Simulation summary

C4H3F2N (space group #61), at a pressure of 3 GPa by evGW0@PBEsol -> calculated minimum direct band gap 5.741 eV